crystal  symmetry  theory  remark  result
CdSSnTe  R3m  LDA  doubtful  density of states N(E) averaged over approximately E_F ± 0.2 eV 0.122 states/eV per atom
ErS  F-43m  PBE  -  density of states N(E) averaged over approximately E_F ± 0.2 eV 3.744 states/eV per atom; mean carrier speed at the Fermi energy 0.463 10⁵ m/s; spin polarisation near the Fermi level -83.24 %; largest local magnetic moment (spin contribution) 2.323 μB